Calculated properties

Calculations on Nb_{Ta} (site 2 of 2) in 6R-TaS₂ (doped with 25% niobium) with r2SCAN+D3(BJ) yield a DOS within ~0.4 eV of EF of 0.519 states/eV per atom. With r²SCAN, we obtain for neutral Vac_{Fe} in FeCoSi (iron cobalt silicide) in P6̄2m (periodic cell with 27 atoms) a DOS within ~0.4 eV of EF of 0.572 states/eV per atom, a spin polarisation near the Fermi level of -56.83 %, a net magnetic moment of the simulation cell (spin only) of 25.92 μB and a maximum spin magnetic moment on a single atom of 2.837 μB. With BLYP, we obtain for a freestanding sheet of CuNb₂Se₆ (copper niobium selenide) a DOS within ~0.4 eV of EF of 0.374 states/eV per atom. With optPBE-vdW, we obtain for InGa₄P₂N₂Sb in Cm (remark: doubtful) a DOS within ~0.4 eV of EF of 0.100 states/eV per atom. With GGA-PBEsol, we obtain for a neutral Ti vacancy in Ti2RuAl3 in P63/mmc (36-atom cell) a DOS within ~0.4 eV of EF of 0.861 states/eV per atom. Calculations on In_{Sn} in Nb₄SnC₂P in P6̄m2 (1/4 substitution) with HSE yield a DOS within ~0.4 eV of EF of 0.353 states/eV per atom. With GGA-PBEsol, we obtain for Lu_{La} in T′-La₂CuO₄ in I4/mmm (1/10 substitution) a DOS within ~0.4 eV of EF of 0.245 states/eV per atom. Calculations on Pb_{Sb} (4-fold site) in Ba₂Cu₄GeSb₃ in C222 (1/9 substitution) with r2SCAN+SOC yield a DOS within ~0.4 eV of EF of 0.348 states/eV per atom. Calculations on Pt_{Rh} in intermetallic Nb₅Ir₄Rh in P4/mmm (1/4 substitution) with GGA-PBEsol yield a DOS within ~0.4 eV of EF of 0.793 states/eV per atom. With HSE, we obtain for Ni_{Pd} (14-fold site) in Pd₃B (palladium boride) in Pnma (1/24 substitution) a DOS within ~0.4 eV of EF of 0.277 states/eV per atom. Calculations on neutral Cu_{Sn} (site 2 of 5) in intermetallic AuCu₅Sn₅Bi in P1 (periodic cell with 24 atoms) with GGA-PBEsol yield a DOS within ~0.4 eV of EF of 0.362 states/eV per atom. With SOGGA, we obtain for La2Y6Ag3Au in I4mm a DOS within ~0.4 eV of EF of 1.061 states/eV per atom and a mixing energy relative to LaY₃Ag₂ and LaY₃Au₂ in the P4/mmm structure of -1.963 meV/atom.